Relaxed structures from a DFT study of interstitial C in MgZnO2 (Pmc21)

They can include metastable forms and reference structures, such as a clean host or a free molecule. Learned potentials proposed many of the starting structures, and made any amorphous part.

A periodic cell (CMg40O80Zn40, charge -1, atomic moments summing to 0.6 μB), relaxed in r2SCAN:
161
Lattice="13.0582 0 0 6.5291 5.614 -10.3053 6.5291 11.228 5.1527" pbc="T T T"
Mg 9.796 10.305 -7.754
Mg 16.323 4.636 -7.732
Mg 6.536 4.678 -7.702
Mg 9.794 4.669 -7.733
Mg 13.051 4.678 -7.704
Zn 8.17 7.498 -7.742
Zn 11.424 7.497 -7.739
Mg 13.063 10.285 -7.716
Mg 16.326 10.284 -7.698
Mg 19.584 10.289 -7.718
Zn 14.652 7.53 -7.638
Zn 18 7.529 -7.639
O 16.326 6.529 -7.18
O 11.417 9.38 -7.16
O 21.23 9.381 -7.164
O 6.56 6.541 -7.098
O 9.796 6.542 -7.133
O 13.033 6.54 -7.098
O 14.694 9.405 -7.078
O 17.956 9.405 -7.076
O 13.052 12.159 -7.131
O 16.322 12.155 -7.09
O 19.596 12.165 -7.136
O 22.85 12.171 -7.138
Zn 11.437 3.803 -5.15
Mg 16.325 6.549 -5.189
Mg 9.795 6.592 -5.163
Zn 8.174 9.375 -5.176
Zn 11.418 9.371 -5.169
Mg 13.055 12.192 -5.169
Mg 19.593 12.196 -5.173
Mg 22.852 12.196 -5.168
Zn 14.685 14.989 -5.16
Zn 17.949 14.988 -5.158
Zn 4.901 3.734 -5.141
Zn 14.682 3.733 -5.142
Zn 8.151 3.804 -5.148
Mg 6.545 6.588 -5.137
Mg 13.045 6.587 -5.137
Zn 14.713 9.384 -5.068
Zn 17.938 9.385 -5.064
Mg 16.323 12.187 -5.103
Zn 21.16 14.942 -5.063
Zn 24.542 14.935 -5.061
O 16.321 4.685 -4.562
O 8.174 7.498 -4.567
O 11.417 7.495 -4.564
O 14.701 7.458 -4.615
O 17.948 7.459 -4.612
O 9.795 10.327 -4.557
O 13.035 10.328 -4.574
O 19.616 10.332 -4.575
O 14.675 13.108 -4.572
O 17.971 13.108 -4.573
O 16.319 15.936 -4.551
O 22.853 15.921 -4.58
O 6.511 4.72 -4.55
O 9.794 4.732 -4.545
O 13.076 4.72 -4.55
O 11.425 13.06 -4.522
O 21.222 13.065 -4.525
O 13.074 15.95 -4.512
O 19.566 15.95 -4.515
O 16.325 10.338 -4.449
Zn 4.917 1.849 -2.57
Zn 8.227 1.839 -2.56
Zn 11.358 1.834 -2.565
Zn 14.668 1.846 -2.569
Mg 6.534 4.631 -2.582
Mg 13.054 4.631 -2.582
Mg 16.322 4.638 -2.584
Mg 9.795 4.655 -2.574
Zn 14.682 7.425 -2.616
Zn 17.965 7.424 -2.612
Zn 8.165 7.483 -2.578
Zn 11.419 7.485 -2.575
Mg 9.794 10.279 -2.586
Mg 13.026 10.278 -2.608
Mg 19.622 10.279 -2.609
Zn 14.666 13.117 -2.586
Zn 17.978 13.116 -2.586
Zn 11.428 13.081 -2.536
Zn 21.215 13.083 -2.538
Mg 16.323 10.258 -2.406
O 14.612 9.297 -2.138
O 18.036 9.298 -2.137
O 4.897 3.737 -1.995
O 14.689 3.735 -1.995
O 8.165 3.755 -1.984
O 11.423 3.752 -1.985
O 6.552 6.498 -1.991
O 9.793 6.524 -1.968
O 13.036 6.499 -1.992
O 16.323 6.506 -1.99
O 8.18 9.363 -1.998
O 11.408 9.364 -1.995
O 13.064 12.138 -1.956
O 19.581 12.139 -1.957
O 16.322 12.219 -2.006
O 11.432 14.982 -1.989
O 14.693 15.001 -1.983
O 17.953 15 -1.986
O 21.214 14.982 -1.99
O 9.792 12.139 -1.947
O 9.792 1.099 -1.639
Zn 14.597 9.331 -0.098
Zn 18.05 9.298 -0.094
Mg 3.266 0.96 -0.01
Mg 6.537 0.969 0.003
Mg 13.052 0.967 0.002
Zn 8.172 3.735 -0.003
Zn 11.425 3.738 -0.004
Zn 4.901 3.755 0
Zn 14.692 3.754 0.001
Mg 6.571 6.523 -0.018
Mg 9.797 6.545 0.001
Mg 13.026 6.534 -0.018
Mg 16.323 6.605 -0.013
Zn 8.187 9.337 -0.003
Zn 11.397 9.339 0
Mg 9.793 12.171 0.025
Mg 13.08 12.167 0.021
Mg 19.563 12.164 0.02
Mg 16.318 12.371 -0.043
Mg 9.796 1.047 0.278
C 16.331 10.102 0.299
O 1.638 1.864 0.575
O 4.893 1.864 0.578
O 3.266 4.709 0.581
O 6.543 4.671 0.615
O 9.798 4.684 0.631
O 13.052 4.679 0.613
O 14.635 7.417 0.561
O 18.017 7.392 0.568
O 8.18 7.453 0.591
O 11.412 7.455 0.591
O 9.791 10.304 0.617
O 12.99 10.294 0.608
O 19.65 10.288 0.601
O 11.432 13.082 0.589
O 21.211 13.081 0.589
O 14.654 13.179 0.601
O 17.989 13.18 0.595
O 8.105 1.898 0.693
O 11.487 1.9 0.692
O 16.35 11.014 1.339
Zn 4.893 7.519 2.534
Zn 14.698 7.526 2.531
Zn 8.161 7.486 2.584
Zn 11.423 7.487 2.584
Mg 9.791 10.268 2.581
Mg 13.084 10.263 2.568
Mg 19.555 10.259 2.562
Mg 16.326 10.381 3.115
O 8.15 9.375 3.164
O 11.431 9.375 3.165
O 9.793 12.144 3.171
O 13.084 12.138 3.183
O 19.559 12.133 3.181
O 17.98 9.344 3.271
O 14.667 9.354 3.267

A periodic cell (CMg40O80Zn40, charge +1, atomic moments summing to 0.8 μB), relaxed in r2SCAN with forces of up to 0.12 eV/Å left:
161
Lattice="13.0582 0 0 6.5291 5.614 -10.3053 6.5291 11.228 5.1527" pbc="T T T"
Mg 16.323 4.635 -7.82
Mg 6.548 4.661 -7.707
Mg 9.794 4.658 -7.728
Mg 13.041 4.661 -7.709
Zn 8.174 7.491 -7.739
Zn 11.415 7.489 -7.737
Zn 14.652 7.5 -7.688
Zn 17.995 7.5 -7.689
Mg 9.793 10.273 -7.731
Mg 13.052 10.271 -7.723
Mg 16.321 10.276 -7.733
Mg 19.591 10.272 -7.723
O 16.324 6.51 -7.219
O 6.554 6.529 -7.118
O 9.794 6.526 -7.122
O 13.035 6.528 -7.116
O 11.421 9.366 -7.14
O 14.691 9.381 -7.132
O 17.951 9.381 -7.133
O 21.223 9.367 -7.141
O 13.052 12.148 -7.131
O 19.584 12.15 -7.131
O 16.317 12.153 -7.138
O 22.848 12.152 -7.127
Zn 4.884 3.745 -5.176
Zn 14.708 3.747 -5.175
Mg 16.323 6.548 -5.231
Mg 6.532 6.59 -5.157
Mg 9.794 6.581 -5.153
Mg 13.055 6.59 -5.156
Zn 8.166 9.357 -5.155
Zn 11.414 9.357 -5.154
Mg 13.064 12.174 -5.166
Mg 16.322 12.189 -5.173
Mg 19.579 12.176 -5.166
Mg 22.851 12.174 -5.153
Zn 14.7 14.973 -5.159
Zn 17.942 14.976 -5.161
Zn 8.127 3.819 -5.141
Zn 11.469 3.819 -5.14
Zn 14.691 9.365 -5.148
Zn 17.946 9.366 -5.149
Zn 21.122 14.919 -5.084
Zn 24.584 14.918 -5.084
O 22.852 15.933 -4.714
O 6.494 4.723 -4.558
O 13.099 4.725 -4.556
O 16.326 4.701 -4.566
O 8.162 7.479 -4.559
O 11.425 7.479 -4.558
O 14.711 7.468 -4.612
O 17.935 7.469 -4.614
O 13.051 10.31 -4.57
O 16.319 10.328 -4.554
O 19.588 10.311 -4.571
O 14.692 13.087 -4.565
O 17.951 13.09 -4.564
O 9.797 4.703 -4.546
O 9.791 10.309 -4.545
O 11.431 13.057 -4.544
O 21.213 13.056 -4.544
O 13.088 15.936 -4.523
O 16.321 15.922 -4.548
O 19.558 15.936 -4.524
Zn 4.903 1.868 -2.574
Zn 14.693 1.87 -2.574
Mg 16.324 4.649 -2.593
Mg 6.516 4.662 -2.587
Mg 9.795 4.677 -2.567
Mg 13.074 4.663 -2.585
Zn 14.697 7.435 -2.634
Zn 17.946 7.435 -2.637
Zn 8.158 7.49 -2.574
Zn 11.421 7.49 -2.573
Mg 9.793 10.269 -2.577
Mg 13.031 10.28 -2.613
Mg 16.322 10.258 -2.597
Mg 19.612 10.283 -2.614
Zn 11.43 13.077 -2.551
Zn 14.677 13.087 -2.59
Zn 17.973 13.09 -2.588
Zn 21.221 13.078 -2.551
Zn 8.167 1.895 -2.524
Zn 11.433 1.896 -2.522
O 14.662 9.339 -2.078
O 17.983 9.339 -2.079
O 4.895 3.75 -1.994
O 8.153 3.789 -1.987
O 11.438 3.79 -1.986
O 14.695 3.751 -1.993
O 6.522 6.534 -1.981
O 9.79 6.546 -1.967
O 13.061 6.535 -1.981
O 16.322 6.523 -1.98
O 8.16 9.374 -1.983
O 11.424 9.373 -1.981
O 9.796 12.136 -1.96
O 13.069 12.133 -1.959
O 19.579 12.135 -1.96
O 11.421 14.981 -2.029
O 14.703 14.959 -1.975
O 17.944 14.962 -1.974
O 21.225 14.981 -2.029
O 16.325 12.12 -1.925
O 9.799 1.081 -1.774
Zn 14.475 9.189 -0.138
Zn 18.173 9.187 -0.14
Mg 3.266 0.953 -0.006
Mg 6.518 0.96 0.002
Mg 13.074 0.96 0.003
Zn 4.896 3.74 -0.002
Zn 14.697 3.74 -0.001
Zn 8.16 3.754 -0.002
Zn 11.433 3.753 0
Mg 6.56 6.517 -0.009
Mg 13.027 6.518 -0.009
Mg 16.323 6.539 -0.009
Mg 9.793 6.568 0.004
Zn 8.188 9.355 0.001
Zn 11.395 9.355 0.004
Mg 9.795 12.187 0.011
Mg 13.062 12.187 0.012
Mg 19.589 12.188 0.012
Mg 16.326 12.575 -0.045
Mg 9.795 1.081 0.178
C 16.324 9.927 0.399
O 1.644 1.859 0.582
O 4.889 1.858 0.583
O 8.108 1.893 0.637
O 11.483 1.892 0.637
O 3.267 4.685 0.606
O 6.527 4.675 0.613
O 9.795 4.695 0.601
O 13.064 4.676 0.613
O 14.663 7.405 0.588
O 17.983 7.405 0.588
O 8.157 7.475 0.582
O 11.429 7.475 0.583
O 9.792 10.317 0.615
O 13.057 10.296 0.594
O 19.588 10.298 0.594
O 11.429 13.095 0.582
O 21.221 13.097 0.582
O 14.645 13.165 0.629
O 18.006 13.166 0.629
O 16.328 10.862 1.186
Zn 4.889 7.489 2.583
Zn 8.15 7.483 2.572
Zn 11.423 7.483 2.573
Zn 14.688 7.488 2.584
Mg 6.519 10.267 2.572
Mg 9.792 10.271 2.584
Mg 13.066 10.267 2.573
O 8.155 9.366 3.16
O 11.429 9.367 3.159
O 14.672 9.356 3.216
O 17.973 9.356 3.217
O 9.797 12.144 3.173
O 13.068 12.136 3.178
O 19.586 12.136 3.179
Mg 16.323 10.367 3.285

A periodic cell (CMg16O32Zn16, charge +2), relaxed in r2SCAN with forces of up to 0.35 eV/Å left:
65
Lattice="-6.5291 5.614 5.1527 -6.5291 5.614 -5.1527 -6.5291 -5.614 5.1527" pbc="T T T"
Mg -6.597 4.696 -2.638
O -8.225 3.829 -2.002
O -4.973 3.837 -2.004
O -9.834 6.547 -1.998
Mg -9.821 0.996 -0.065
Mg -6.574 1.023 -0.061
Zn -11.191 3.644 -0.124
Zn -11.415 9.52 -0.059
Mg -3.327 0.938 -0.041
Zn -8.136 3.826 -0.043
Zn -4.957 3.821 -0.044
Mg -9.81 6.605 -0.032
Mg -12.995 7.051 0.449
O -13.104 10.333 0.543
O -11.456 1.884 0.567
O -8.192 1.916 0.566
O -4.949 1.9 0.552
O -9.781 4.729 0.579
O -6.553 4.736 0.601
O -11.261 7.706 0.642
O -12.702 5.091 0.83
Mg -6.646 -1.2 2.445
Zn -8.518 2.044 2.449
Zn -4.596 2.084 2.416
Mg -9.891 -0.927 2.469
Mg -3.326 -0.925 2.526
Zn -14.697 1.915 2.546
Mg -9.849 4.692 2.544
Zn -11.502 1.882 2.561
Mg -6.562 4.688 2.553
Zn -14.804 7.579 2.613
Zn -11.354 7.591 2.642
Mg -13.054 4.713 2.776
O -8.355 -1.989 2.906
O -4.935 -1.892 3.103
O -13.106 0.938 3.113
O -14.714 3.789 3.125
O -8.194 3.773 3.139
O -4.912 3.805 3.113
O -16.37 6.565 3.144
O -13.09 6.659 3.097
O -9.847 0.915 3.157
O -11.428 3.743 3.161
O -9.836 6.515 3.168
O -6.725 0.184 3.985
Zn -8.386 -2.02 4.91
C -6.867 -0.746 4.892
Mg -6.583 -4.619 5.122
Mg -13.067 0.961 5.076
Mg -9.804 0.961 5.129
Zn -14.763 3.742 5.134
Zn -11.446 3.732 5.144
Zn -8.246 3.837 5.129
O -14.683 1.858 5.636
O -8.248 -3.768 5.715
O -9.825 -0.927 5.707
O -11.452 1.859 5.689
O -9.867 4.724 5.735
O -16.324 4.793 5.677
O -13.095 4.754 5.671
O -8.264 1.98 5.773
Zn -14.742 1.751 7.601
Mg -9.784 -0.891 7.673
Zn -11.481 1.823 7.654
O -13.1 0.93 8.313

A periodic cell (CMg16O32Zn16, charge +2), relaxed in r2SCAN with forces of up to 0.34 eV/Å left:
65
Lattice="-6.5291 5.614 5.1527 -6.5291 5.614 -5.1527 -6.5291 -5.614 5.1527" pbc="T T T"
Mg -9.776 4.604 -2.578
Mg -6.524 4.609 -2.575
O -8.149 3.718 -2.006
O -4.851 3.727 -1.989
O -9.785 6.478 -1.979
Mg -3.331 0.869 -0.165
Zn -11.433 3.71 -0.007
Zn -8.149 3.686 -0.038
Zn -4.868 3.713 -0.006
Mg -9.868 6.468 0.004
Mg -13.023 6.598 0.005
Zn -11.449 9.341 0.039
Mg -9.778 0.983 0.054
Mg -6.519 0.982 0.055
O -11.472 1.834 0.578
O -8.148 1.843 0.649
O -4.823 1.835 0.576
O -9.782 4.608 0.567
O -6.519 4.612 0.567
O -11.404 7.482 0.598
O -13.071 10.33 0.613
O -12.912 4.778 0.759
Mg -9.794 4.484 2.523
Mg -6.502 4.481 2.523
Mg -9.859 -0.887 2.555
Mg -6.44 -0.894 2.553
Zn -11.443 1.846 2.559
Zn -8.142 1.837 2.62
Zn -4.852 1.837 2.558
Zn -14.673 7.45 2.593
Zn -11.431 7.46 2.563
Mg -16.428 4.713 2.734
Mg -12.93 4.714 2.732
O -14.679 3.764 3.021
O -9.855 6.351 3.045
Zn -14.68 1.829 3.074
O -4.919 -1.897 3.161
O -13.041 0.871 3.172
O -9.806 0.924 3.187
O -6.487 0.916 3.188
O -11.405 3.67 3.228
O -8.149 3.701 3.192
O -4.892 3.663 3.227
O -16.308 6.566 3.259
O -13.04 6.566 3.26
O -8.152 -1.514 3.616
C -8.146 -2.808 3.693
O -8.148 -3.311 4.923
Mg -6.438 -4.742 4.99
Mg -12.961 0.856 5.153
Mg -9.802 0.986 5.157
Zn -11.383 3.722 5.192
Zn -8.144 3.706 5.166
Zn -14.683 3.755 5.155
O -14.679 1.794 5.52
O -8.148 1.822 5.756
O -11.423 1.864 5.752
O -16.29 4.676 5.756
O -13.071 4.674 5.753
O -9.755 4.711 5.761
Zn -8.152 -1.466 5.898
O -9.919 -0.834 5.913
Zn -14.678 1.455 7.44
Zn -11.396 1.832 7.716
O -12.974 0.732 8.2

A periodic cell (CMg16O32Zn16, charge +4), relaxed in r2SCAN with forces of up to 0.31 eV/Å left:
65
Lattice="-6.5291 5.614 5.1527 -6.5291 5.614 -5.1527 -6.5291 -5.614 5.1527" pbc="T T T"
Mg -9.802 4.668 -2.554
Mg -6.519 4.658 -2.584
O -8.166 3.712 -1.962
O -4.965 3.722 -1.941
O -9.772 6.514 -1.913
Mg -10.083 1.086 -0.633
Zn -8.202 4.031 -0.058
Zn -11.678 9.225 -0.078
Mg -6.517 0.904 0.011
Mg -3.299 0.982 0.032
Zn -5.046 3.668 0.032
Zn -11.427 3.77 0.003
Mg -9.793 6.603 0.04
Mg -12.956 6.477 0.094
O -11.425 1.846 0.505
O -9.822 4.712 0.628
O -6.563 4.713 0.626
O -11.401 7.503 0.645
O -13.051 10.337 0.615
O -8.446 1.432 0.677
O -4.958 1.85 0.651
O -13.028 4.657 0.702
O -9.612 -0.476 0.773
C -9.132 0.558 1.369
Zn -11.663 2.003 2.426
Zn -14.548 7.534 2.467
Mg -6.488 -0.972 2.594
O -9.391 0.779 2.625
Zn -14.716 1.839 2.613
Zn -4.836 1.832 2.613
Mg -13.066 4.67 2.648
Mg -9.805 4.69 2.593
Mg -6.511 4.712 2.581
O -16.313 6.499 2.649
Zn -11.407 7.477 2.625
O -8.067 -1.916 3.208
O -4.863 -1.893 3.188
O -13.042 0.906 3.153
Zn -7.885 2.036 3.243
O -14.715 3.75 3.19
O -11.414 3.74 3.151
O -4.868 3.774 3.168
O -8.151 3.861 3.205
O -13.079 6.547 3.212
O -9.803 6.544 3.221
Mg -9.78 -1.097 3.317
O -6.426 0.865 3.27
Mg -6.584 -4.651 5.147
Mg -13.06 0.959 5.107
Zn -14.525 3.649 5.121
Zn -11.394 3.784 5.122
Zn -8 -1.96 5.185
Zn -8.211 3.902 5.216
O -9.793 -0.949 5.453
O -8.088 1.907 5.546
O -11.461 1.899 5.627
Mg -9.79 0.994 5.742
O -8.187 -3.772 5.8
O -14.678 1.858 5.759
O -13.047 4.688 5.777
O -9.831 4.732 5.801
Mg -9.772 -1.119 7.52
Zn -11.651 1.99 7.557
Zn -14.713 1.842 7.745
O -13.038 0.933 8.347

A periodic cell (CMg16O32Zn16, charge +4), relaxed in r2SCAN with forces of up to 0.18 eV/Å left:
65
Lattice="-6.5291 5.614 5.1527 -6.5291 5.614 -5.1527 -6.5291 -5.614 5.1527" pbc="T T T"
Mg -6.522 4.667 -2.569
O -9.773 6.534 -2.071
O -8.171 3.769 -1.961
O -4.88 3.802 -1.957
Zn -11.399 3.278 -0.251
Mg -9.533 6.727 -0.201
Zn -7.813 3.586 -0.112
Zn -11.404 9.678 -0.078
Mg -13.079 0.896 0.035
Mg -9.733 0.888 0.032
Zn -4.877 3.837 0.045
Mg -6.517 0.942 0.092
Mg -3.238 0.948 0.09
O -4.879 1.924 0.523
O -8.167 1.875 0.588
O -6.523 4.733 0.646
O -11.411 6.9 0.574
O -13.059 10.248 0.625
O -11.403 1.708 0.677
O -12.549 4.986 0.742
O -10.29 4.974 0.745
C -11.419 5.613 0.73
Mg -6.517 -0.966 2.518
Mg -3.243 -0.965 2.516
Zn -8.212 1.896 2.546
Zn -4.883 1.875 2.508
Mg -9.764 -0.948 2.588
Zn -14.615 1.883 2.559
Mg -16.296 4.658 2.606
Mg -6.517 4.659 2.606
Zn -14.711 7.466 2.616
Zn -11.407 1.846 2.671
Mg -13.047 4.67 2.85
Mg -9.775 4.671 2.846
Zn -11.404 7.526 3.029
O -4.879 -1.856 3.129
O -6.526 0.924 3.071
O -8.117 -1.85 3.192
O -13.056 0.905 3.2
O -9.757 0.907 3.2
O -14.685 3.735 3.177
O -11.41 3.731 3.198
O -8.132 3.741 3.175
O -4.879 3.715 3.197
O -16.323 6.519 3.234
O -13.056 6.571 3.253
O -9.754 6.571 3.251
Mg -6.753 1.143 4.94
Zn -8.457 -2.024 5.049
Mg -13.005 0.971 5.157
Mg -9.803 0.97 5.158
Zn -14.635 3.732 5.168
Zn -11.4 3.705 5.193
Zn -8.175 3.747 5.166
O -8.118 -3.738 5.75
O -13.027 4.683 5.714
O -9.783 4.691 5.716
O -9.761 -0.883 5.798
O -14.596 1.881 5.802
O -11.404 1.852 5.752
O -8.219 1.895 5.8
O -16.278 4.63 5.781
Zn -11.408 1.785 7.686
Zn -14.626 1.849 7.77
O -13.018 0.904 8.389

A periodic cell (CMg16O32Zn16, charge +2), relaxed in r2SCAN with forces of up to 0.22 eV/Å left:
65
Lattice="-6.5291 5.614 5.1527 -6.5291 5.614 -5.1527 -6.5291 -5.614 5.1527" pbc="T T T"
Mg -6.559 4.669 -2.52
O -8.218 3.755 -1.966
O -4.936 3.774 -1.974
O -9.808 6.487 -1.964
Zn -11.699 3.592 -0.284
Mg -9.836 0.92 -0.037
Mg -6.569 0.965 -0.012
Zn -8.009 3.67 -0.028
Zn -4.917 3.751 -0.002
Mg -9.785 6.671 -0.006
Zn -11.432 9.358 0.04
Mg -3.345 1.124 0.149
O -11.537 1.742 0.461
O -13.2 4.674 0.477
O -8.229 1.865 0.58
O -6.542 4.721 0.602
O -11.448 7.442 0.605
O -5.011 1.905 0.67
O -13.059 10.296 0.684
C -10.581 4.272 1.172
O -9.47 4.93 1.17
Zn -11.45 1.641 2.393
O -11.082 4.02 2.382
Mg -13.108 4.701 2.426
Mg -3.255 -0.947 2.497
Mg -9.828 -0.967 2.573
Mg -6.627 -0.904 2.565
Zn -14.698 1.88 2.615
Zn -8.181 1.871 2.572
Zn -4.942 1.885 2.648
Mg -16.308 4.628 2.574
Mg -6.491 4.617 2.567
Zn -14.711 7.446 2.613
Zn -11.447 7.508 2.594
O -4.94 -1.888 2.928
O -8.2 -1.845 3.146
O -9.832 0.941 3.153
O -6.564 0.926 3.179
O -13.054 0.951 3.197
O -14.637 3.763 3.156
O -4.866 3.753 3.214
O -16.339 6.501 3.165
O -13.057 6.503 3.173
O -8.031 3.679 3.297
Mg -9.534 4.844 3.348
O -9.81 6.73 3.357
Mg -6.655 -4.742 5.113
Zn -8.282 -1.903 5.114
Mg -9.803 0.926 5.132
Mg -6.557 0.943 5.132
Zn -14.72 3.77 5.132
Mg -13.075 0.973 5.161
Zn -8.021 3.617 5.265
O -9.803 4.717 5.536
Zn -11.482 3.714 5.61
O -11.425 1.836 5.718
O -14.687 1.899 5.727
O -13.083 4.72 5.733
O -8.179 -3.748 5.803
O -9.851 -0.922 5.764
O -8.191 1.793 5.796
O -16.331 4.693 5.766
Zn -11.462 1.732 7.731
Zn -14.722 1.908 7.707
O -13.13 0.878 8.3

A periodic cell (CMg16O32Zn16, charge +1, net moment 1 μB), relaxed in HSE06 with forces of up to 0.36 eV/Å left:
65
Lattice="-6.5291 5.614 5.1527 -6.5291 5.614 -5.1527 -6.5291 -5.614 5.1527" pbc="T T T"
Mg -6.503 4.652 -2.603
O -8.141 3.691 -2.123
O -4.898 3.741 -1.994
O -9.792 6.473 -2.01
Zn -11.653 3.535 -0.183
Zn -7.93 3.533 -0.183
Mg -9.791 6.912 -0.117
Mg -9.791 0.907 -0.005
Mg -6.483 0.89 -0.033
Zn -4.872 3.73 -0.02
Mg -13.043 6.522 -0.005
Zn -11.448 9.396 -0.018
Mg -3.263 1.044 0.126
C -9.791 4.285 0.373
O -11.462 1.762 0.564
O -8.12 1.761 0.564
O -4.931 1.869 0.619
O -13.049 4.643 0.572
O -6.535 4.642 0.572
O -11.458 7.512 0.582
O -13.068 10.288 0.599
O -9.788 5.203 1.151
Mg -6.551 -0.962 2.55
Mg -3.263 -1.012 2.464
Mg -13.035 4.611 2.549
Mg -6.548 4.611 2.549
Zn -14.685 7.38 2.54
Mg -9.791 -0.986 2.561
Zn -11.422 1.838 2.56
Zn -8.161 1.838 2.56
Zn -14.641 1.852 2.581
Zn -4.942 1.852 2.581
Zn -11.412 7.472 2.58
O -4.914 -1.923 3.03
O -9.792 0.89 3.138
O -8.156 -1.874 3.159
O -13.051 0.887 3.185
O -6.532 0.887 3.185
O -14.685 3.728 3.156
O -11.439 3.698 3.2
O -8.144 3.698 3.2
O -4.898 3.728 3.156
O -16.32 6.491 3.18
O -13.032 6.485 3.15
Mg -9.791 4.706 3.262
O -9.791 6.646 3.339
Mg -6.571 -4.724 5.119
Zn -8.182 -1.884 5.133
Mg -13.069 0.908 5.148
Mg -9.791 0.899 5.106
Zn -14.664 3.782 5.134
Zn -11.503 3.635 5.196
Zn -8.08 3.635 5.197
O -9.792 4.674 5.575
O -11.42 1.775 5.722
O -8.163 1.775 5.723
O -14.654 1.898 5.735
O -16.321 4.654 5.743
O -8.123 -3.745 5.772
O -9.792 -0.952 5.752
O -13.044 4.674 5.752
Mg -9.792 -0.988 7.72
Zn -11.427 1.766 7.693
Zn -14.7 1.858 7.733
O -13.08 0.871 8.303

A periodic cell (CMg16O32Zn16, net moment 2 μB), relaxed in HSE06 with forces of up to 0.56 eV/Å left:
65
Lattice="-6.5291 5.614 5.1527 -6.5291 5.614 -5.1527 -6.5291 -5.614 5.1527" pbc="T T T"
Mg -6.497 4.643 -2.612
Mg -9.792 4.595 -2.526
O -8.101 3.66 -2.134
O -9.791 6.539 -2.078
O -4.887 3.741 -2.007
Zn -11.571 3.57 -0.153
Zn -8.011 3.568 -0.156
Mg -9.79 6.758 -0.115
Mg -9.792 0.935 -0.008
Mg -6.481 0.894 -0.049
Zn -4.88 3.715 -0.031
Mg -13.032 6.52 -0.006
Zn -11.439 9.381 -0.022
Mg -3.262 0.999 0.203
C -9.792 4.441 0.236
O -11.475 1.754 0.564
O -8.109 1.754 0.565
O -4.94 1.865 0.621
O -13.051 4.637 0.567
O -6.534 4.637 0.566
O -11.442 7.508 0.571
O -13.065 10.288 0.588
O -9.777 5.272 1.232
Mg -9.791 -0.984 2.542
Mg -6.557 -0.972 2.541
Mg -13.019 4.603 2.542
Mg -6.566 4.601 2.541
Zn -14.674 7.374 2.535
Zn -11.423 1.847 2.554
Zn -8.161 1.846 2.554
Zn -14.631 1.873 2.585
Zn -4.951 1.872 2.585
Zn -11.38 7.46 2.572
O -4.953 -1.955 3.021
O -8.167 -1.873 3.146
O -9.792 0.885 3.133
Mg -9.79 4.709 3.11
O -13.016 6.474 3.133
O -13.049 0.88 3.183
O -6.533 0.879 3.183
O -11.438 3.69 3.229
O -8.144 3.688 3.232
O -14.675 3.751 3.151
O -4.909 3.75 3.151
O -16.321 6.484 3.173
O -9.792 6.647 3.411
Mg -6.574 -4.72 5.102
Zn -8.175 -1.899 5.122
Mg -13.08 0.906 5.147
Mg -9.791 0.899 5.101
Zn -14.674 3.768 5.131
Zn -11.458 3.652 5.232
Zn -8.125 3.653 5.234
O -9.792 -0.955 5.738
O -11.424 1.763 5.715
O -8.159 1.763 5.716
O -14.669 1.896 5.724
O -16.321 4.675 5.729
O -13.047 4.674 5.74
O -9.792 4.66 5.713
O -8.113 -3.748 5.775
Mg -9.792 -0.995 7.709
Zn -14.733 1.846 7.724
Zn -11.438 1.76 7.688
O -13.097 0.86 8.284

A periodic cell (CMg16O32Zn16, charge -1, net moment 1 μB), relaxed in HSE06 with forces of up to 0.14 eV/Å left:
65
Lattice="-6.5291 5.614 5.1527 -6.5291 5.614 -5.1527 -6.5291 -5.614 5.1527" pbc="T T T"
Mg -6.487 4.635 -2.623
Mg -9.79 4.572 -2.443
O -8.073 3.638 -2.18
O -9.791 6.548 -2.094
O -4.875 3.723 -2.031
Mg -6.481 0.904 -0.059
Zn -11.52 3.668 -0.125
Zn -8.061 3.656 -0.133
Zn -4.869 3.692 -0.051
Mg -9.792 6.694 -0.104
Mg -9.793 0.975 -0.017
Mg -13.033 6.508 -0.006
Zn -11.433 9.39 -0.031
Mg -3.262 0.978 0.262
C -9.787 4.463 0.259
O -11.446 7.521 0.547
O -11.488 1.764 0.554
O -8.096 1.757 0.556
O -4.943 1.857 0.636
O -13.117 4.637 0.571
O -6.471 4.635 0.568
O -13.058 10.299 0.576
O -9.768 5.35 1.312
Mg -9.792 -0.983 2.526
Mg -6.566 -0.982 2.532
Zn -11.42 1.86 2.53
Zn -8.163 1.858 2.532
Mg -13.008 4.595 2.533
Mg -6.58 4.594 2.531
Zn -14.663 7.364 2.538
Zn -11.349 7.424 2.547
Zn -14.625 1.87 2.599
Zn -4.959 1.869 2.598
O -4.978 -1.975 2.98
O -8.179 -1.893 3.121
O -9.792 0.884 3.122
O -14.675 3.756 3.144
O -4.912 3.754 3.143
Mg -9.79 4.716 3.093
O -12.998 6.464 3.125
O -13.04 0.872 3.18
O -6.542 0.87 3.181
O -16.321 6.478 3.163
O -11.442 3.683 3.258
O -8.142 3.679 3.263
O -9.793 6.661 3.48
Mg -6.572 -4.707 5.092
Zn -8.187 -1.922 5.1
Mg -13.081 0.894 5.146
Mg -9.792 0.894 5.091
Zn -14.681 3.778 5.122
Zn -11.45 3.65 5.264
Zn -8.132 3.651 5.267
O -9.793 -0.961 5.725
O -8.161 1.749 5.712
O -11.423 1.75 5.713
O -14.665 1.911 5.697
O -16.322 4.701 5.717
O -13.052 4.682 5.73
O -8.111 -3.756 5.789
O -9.792 4.648 5.759
Mg -9.793 -0.997 7.695
Zn -14.766 1.807 7.696
Zn -11.45 1.753 7.692
O -13.115 0.85 8.275
